| formula | symmetry | method | mean free path of electrons at room temperature [nm] |
|---|---|---|---|
| rock-salt HfN | Fm-3m | DFT-PBEsol | 6.024 |